Formula	Symmetry	System	Functional	Remark	Result
amorphous InGaZnO$_4$	-	O atom (bonded to 2 In and 1 Zn; 3.61 Å from the defect) at an O vacancy (charge +2; the missing O was bonded to 1 In, 1 Ga and 1 Zn; nearest metals In at 2.1 Å, Ga at 2.3 Å, Zn at 2.4 Å, In at 3.0 Å and In at 3.4 Å)	LAK on r²SCAN geometries	such values missed their lab check; a learned potential made the glass	nuclear quadrupole coupling constant C_Q of ¹⁷O 4.32 MHz
an isolated pair of neutral Ne and Cl atoms	-	lowest electronic state found, classical scattering by the repulsive part of the potential, by centre-of-mass energy	scalar-relativistic CCSD(T)	not checked against measurements	cross section for momentum transfer at an energy of 100 eV 2.31 Å²; cross section for momentum transfer at an energy of 300 eV 1.31 Å²
4H-silicon carbide	-	Cr on the Si site (CrSi), 4H polytype, charge +1, spin 1/2, on the hexagonal site of Si, about C1 symmetry, nucleus: Si with 4 C at 1.87 to 1.91 Å, 3.1 Å from the atom with the most spin, the lower in isotropic coupling's size of 2 such	HSE06	the isotropic part lacks core polarization	²⁹Si principal hyperfine coupling constant (smallest in magnitude) -11.3 MHz; middle principal silicon-29 HFC value by magnitude -12.2 MHz; silicon-29 hyperfine interaction along the principal axis of strongest coupling -15.2 MHz
baddeleyite-type hafnium oxide	-	Ni on the Hf site (NiHf), charge -2, spin 1, about C1 symmetry, nucleus: O with 3 Hf at 2.08 to 2.20 Å and 1 Ni at 2.30 Å, 2.3 Å from the atom with the most spin	DD-PBE0 on HSE06 geometries	-	¹⁷O A$_{iso}$ -9.90 MHz; b(¹⁷O) in A∥ = a + 2b -2.89 MHz; ¹⁷O quadrupole coupling constant 0.42 MHz; site spin magnetisation (Voronoi-cell integration) 0.025 electrons
cubic zinc-blende AlN with Hf substituted on 6.25% of the cation sites and 2.08% of the cation sites left vacant for charge compensation	-	zero stress, one Al$_{44}$Hf$_3$N$_{48}$ special quasirandom structure (SQS)	r²SCAN+rVV10	the same calculation in HSE06 missed its lab check	calculated E$_g$ (counting any defect levels) 2.22 eV
the aqueous cleavage of the Si-N bond of Si(OH)3-NHSi(OH)3 (a cluster model of silicon nitride) by OH⁻	-	3 further explicit waters, etchant at 1 mol/L, associative path	ωB97M-V/SMD//B3LYP-D4	this method missed its lab check; ωB97M-V's Si-N barriers are far below those from measured etch rates	ΔG‡ at 25 °C (maximum rise in G from the reactants or any prior minimum) 47.5 kJ mol⁻¹; log10 of the Eyring rate constant per bond (s⁻¹) at 25 °C and 1 M etchant 4.5; Eyring log(k$_2$/M⁻¹ s⁻¹) per bond at 25 °C and infinite dilution 7.2
cyclo[CH(SiCl$_3$)CHCHCHCH](ads) → C5H5(ads) + SiCl$_3$(ads) over Si-terminated TaSi$_2$ (10-12)	-	-	RPBE//rev-vdW-DF2	not checked against measurements	reaction energy for separately adsorbed reactants and products -0.12 eV
the aqueous cleavage of the Si-Si bond of SiH(SiH3)2-SiH3 (a cluster model of silicon) by NH2O⁻	-	3 further explicit waters, etchant at 1 mol/L, an alternative to the lowest path found, associative path	LC-ωPBE-D3(BJ)/SMD//B3LYP-D4	this method missed its lab check	ΔG‡ at 25 °C (maximum rise in G from the reactants or any prior minimum) 91.5 kJ mol⁻¹
the reaction Rh(cyclo[C(CHCH3)CHCHCHCH])(chd)* → Rh(chd)* + cyclo[C(CHCH3)CHCHCHCH]* on Rh(111)	-	chd: 1,3-cyclohexadiene	RPBE//rev-vdW-DF2	this method puts whole depositions too far uphill	reaction energy for separately adsorbed reactants and products -1.04 eV
(2×2)-O_hcp/Ru(0001) at θ_O = 0.25	-	Mo atom (bonded to 4 N, and to O and Ru of the surface) of intact adsorbed Mo(NMe2)4, at a coverage of 0.99/nm²	r²SCAN on r²SCAN+rVV10 geometries	partly dissociated, with a bond stretched by over 18%	ground-state q$_{Bader}$(Mo) 1.88 e; Bader charge of Mo with the core hole (hole charge included) 1.44 e; Bader electrons gained by the adsorbate upon core-hole creation (overestimates the charge transfer) 1.18
silicon	-	vanadium interstitial, charge +2, spin 3/2, about Td symmetry, nucleus: Si with 4 Si at 2.34 to 2.42 Å and 1 V at 2.48 Å, 2.48 Å from the atom with the most spin, mean of 4 alike	HSE06	the isotropic part lacks core polarization	²⁹Si principal hyperfine coupling constant (smallest in magnitude) 16.6 MHz; middle principal silicon-29 HFC value by magnitude 16.6 MHz; silicon-29 hyperfine interaction along the principal axis of strongest coupling 16.7 MHz
Al3Sc	Pm-3m	free-standing 3.07 nm thick (111) film, 13 atomic layers, with 3.5 H atoms/nm² adsorbed in an ordered layer on the top face	r²SCAN	this method missed its lab check on elements' work functions	electron work function W, mean of the top and bottom sides 4.27 eV